PET-OMat-S (machine-learned potential) run on L21 Co2GaMn, biaxially strained by +2.4% in the (001) plane finished: strain energy per atom = 10.04 meV atom⁻¹, direction-averaged in-plane stress σip (positive for tension) = 5.621 GPa
EAM (force field) run on Au7Ni2 (space group P-31m), under uniaxial strain of -1.5% in the [1-100] direction, other dimensions fixed finished: strain energy per atom = 2.607 meV atom⁻¹, uniaxial normal stress (compression negative) = -3.600 GPa
PET-OMAD-S (machine-learned potential) run on SnPbGe4Si10 (space group Amm2), +1.5% biaxial strain in the (010) plane finished: strain energy per atom = 4.344 meV atom⁻¹, direction-averaged in-plane stress σip (positive for tension) = 2.101 GPa
r2SCAN meta-GGA run on trititanium aluminide (Ti3Al) (space group P63/mmc), biaxially strained by +2.4% in the (10-10) plane finished: strain energy per atom = 12.99 meV atom⁻¹, direction-averaged in-plane stress σip (positive for tension) = 5.174 GPa